Computed values

VNbS4 [Cmmm, No. 65] | vdW-DF-cx | density of electronic states g(E) within roughly 0.2 eV on either side of the Fermi level: 0.639 states/eV per atom
ScHfSi [P63/mmc], (11-20) surface, 9.3 Å film | PBEsol | density of electronic states g(E) within roughly 0.2 eV on either side of the Fermi level: 1.167 states/eV per atom
TiRuSi [Pnma, No. 62], (001) slab, thickness t = 7.2 Å | PBE | density of electronic states g(E) within roughly 0.2 eV on either side of the Fermi level: 1.068 states/eV per atom
rock-salt columbium carbide [Fm-3m, No. 225], (001) slab, thickness t = 9.0 Å | PW91 | density of electronic states g(E) within roughly 0.2 eV on either side of the Fermi level: 0.405 states/eV per atom
Ca6AuMg [C2/m, No. 12], (100) slab, thickness t = 11.8 Å | PBE | density of electronic states g(E) within roughly 0.2 eV on either side of the Fermi level: 1.031 states/eV per atom
BaSi2 (barium silicide) [P6/mmm, No. 191], (11-20) slab, thickness t = 12.3 Å | LDA | density of electronic states g(E) within roughly 0.2 eV on either side of the Fermi level: 0.369 states/eV per atom
Co (cobalt metal) [Fm-3m, No. 225], (111) slab, thickness t = 6.1 Å | PBE | density of electronic states g(E) within roughly 0.2 eV on either side of the Fermi level: 1.310 states/eV per atom | spin polarization P close to the Fermi level: -78.19 % | largest local spin magnetic moment μ_spin: 1.699 μB
TiPtGe2 [Pmn21, No. 31], (100) slab, thickness t = 5.5 Å | r2SCAN | density of electronic states g(E) within roughly 0.2 eV on either side of the Fermi level: 0.546 states/eV per atom
FeCo2 [P-3m1, No. 164], (0001) slab, thickness t = 18.2 Å | PBE+D2 | density of electronic states g(E) within roughly 0.2 eV on either side of the Fermi level: 1.146 states/eV per atom | spin polarization P close to the Fermi level: -65.22 % | largest local spin magnetic moment μ_spin: 2.438 μB
Ni3Te2 [P21/m, No. 11], (010) slab, thickness t = 11.5 Å | WC | density of electronic states g(E) within roughly 0.2 eV on either side of the Fermi level: 0.970 states/eV per atom
ordered Ca0.25Sr0.75 [Pm-3m, No. 221], (111) slab, thickness t = 13.6 Å | PW91 (remark: doubtful) | density of electronic states g(E) within roughly 0.2 eV on either side of the Fermi level: 0.879 states/eV per atom
Heusler-type trimanganese silicide, (110) slab, thickness t = 6.0 Å | r2SCAN | density of electronic states g(E) within roughly 0.2 eV on either side of the Fermi level: 0.896 states/eV per atom | spin polarization P close to the Fermi level: -7.91 % | largest local spin magnetic moment μ_spin: 3.080 μB
NbWMo2 [Cmm2], (010) surface, 9.1 Å film | r2SCAN+rVV10 | density of electronic states g(E) within roughly 0.2 eV on either side of the Fermi level: 0.741 states/eV per atom
TaSnS2Se2 [Pm, No. 6], two-dimensional (2D) nanosheet, 2 ML | r2SCAN+D3(BJ) | density of electronic states g(E) within roughly 0.2 eV on either side of the Fermi level: 0.385 states/eV per atom
VB2 (vanadium diboride), (11-20)-oriented slab, thickness t ≈ 8 Å | WC | density of electronic states g(E) within roughly 0.2 eV on either side of the Fermi level: 0.357 states/eV per atom
TiN (titanium(III) nitride), (110) slab, thickness t = 7.4 Å | WC | density of electronic states g(E) within roughly 0.2 eV on either side of the Fermi level: 0.486 states/eV per atom
Ag2CuSn [P21/m, No. 11], (010) slab, thickness t = 6.8 Å | PBEsol | density of electronic states g(E) within roughly 0.2 eV on either side of the Fermi level: 0.353 states/eV per atom
NaYBi [I4/mmm, No. 139] | WC | density of electronic states g(E) within roughly 0.2 eV on either side of the Fermi level: 0.450 states/eV per atom
hcp Li [P63/mmc], (0001) surface, 10.0 Å film | PBEsol | density of electronic states g(E) within roughly 0.2 eV on either side of the Fermi level: 0.518 states/eV per atom
IrPtGeSi [Pmn21, No. 31] | PW91 | density of electronic states g(E) within roughly 0.2 eV on either side of the Fermi level: 0.142 states/eV per atom
rock-salt zirconium(III) nitride, (001) slab, thickness t = 4.6 Å | PBE | density of electronic states g(E) within roughly 0.2 eV on either side of the Fermi level: 0.435 states/eV per atom
Cu2Ni3Sn2 [C2/m, No. 12], (001) slab, thickness t = 14.5 Å | PBE | density of electronic states g(E) within roughly 0.2 eV on either side of the Fermi level: 0.652 states/eV per atom
AgIn [P3m1, No. 156], (11-20) slab, thickness t = 6.2 Å | LDA (remark: doubtful) | density of electronic states g(E) within roughly 0.2 eV on either side of the Fermi level: 0.291 states/eV per atom
fluorite-type CoSi2 [Fm-3m], (111) surface, 9.2 Å film | WC | density of electronic states g(E) within roughly 0.2 eV on either side of the Fermi level: 0.647 states/eV per atom